Simulation summary

When the gas-phase reaction RhBr2 → RhBr + Br is calculated with a collision-limit estimate on CCSD(T)//PBE0-D3(BJ) (remark: not checked against measurements; spin-orbit coupling is treated only roughly; the program warned about an electronic state), the log10(k∞,max/s⁻¹) at 200 °C is -5.9, the log10(k∞,max/s⁻¹) at 300 °C is -2.0 and the log10(k∞,max/s⁻¹) at 400 °C is 0.8. When the gas-phase reaction BiMe2Br → BiMe2 + Br is calculated with a collision-limit estimate on CCSD(T)//PBE0-D3(BJ) (remark: not checked against measurements), the log10(k∞,max/s⁻¹) at 200 °C is -14.1, the log10(k∞,max/s⁻¹) at 300 °C is -8.9 and the log10(k∞,max/s⁻¹) at 400 °C is -5.2. When the gas-phase reaction [Ta(OH)5]2 → 2 Ta(OH)5 is calculated with a collision-limit estimate on r2SCAN-D4//PBE0-D3(BJ) (remark: not checked against measurements), the log10(k∞,max/s⁻¹) at 200 °C is 5.9, the log10(k∞,max/s⁻¹) at 300 °C is 8.6 and the log10(k∞,max/s⁻¹) at 400 °C is 10.5. When the gas-phase reaction MoF(OH)4 → Mo(OH)4 + F is calculated with a collision-limit estimate on ωB97M(2)//PBE0-D3(BJ) (remark: not checked against measurements), the log10(k∞,max/s⁻¹) at 200 °C is -32.2, the log10(k∞,max/s⁻¹) at 300 °C is -23.4 and the log10(k∞,max/s⁻¹) at 400 °C is -17.3. We ran a collision-limit estimate on ωB97M(2)//PBE0-D3(BJ) on the gas-phase reaction PdCp(allyl) → Pd(allyl) + Cp (remark: not checked against measurements) and found that its log10(k∞,max/s⁻¹) at 200 °C is -17.8, its log10(k∞,max/s⁻¹) at 300 °C is -11.1 and its log10(k∞,max/s⁻¹) at 400 °C is -6.4. When the gas-phase reaction Cu(Me-amd)2 → Cu(Me-amd) + Me-amd (Me-amd: N,N'-dimethylacetamidinato) is calculated with a collision-limit estimate on ωB97M(2)//PBE0-D3(BJ) (remark: not checked against measurements), the log10(k∞,max/s⁻¹) at 200 °C is -9.4, the log10(k∞,max/s⁻¹) at 300 °C is -4.3 and the log10(k∞,max/s⁻¹) at 400 °C is -0.7. We ran a collision-limit estimate on PBE0-D3(BJ) on the gas-phase reaction [ZnMe(OEt)]2 → 2 ZnMe(OEt) (remark: not checked against measurements) and found that its log10(k∞,max/s⁻¹) at 200 °C is 3.0, its log10(k∞,max/s⁻¹) at 300 °C is 5.9 and its log10(k∞,max/s⁻¹) at 400 °C is 7.9. We ran a collision-limit estimate on CCSD(T)//PBE0-D3(BJ) on the gas-phase reaction Hf(OMe)3(OtBu) → Hf(OMe)2(OtBu) + OMe (remark: not checked against measurements) and found that its log10(k∞,max/s⁻¹) at 200 °C is -34.6, its log10(k∞,max/s⁻¹) at 300 °C is -24.9 and its log10(k∞,max/s⁻¹) at 400 °C is -18.2.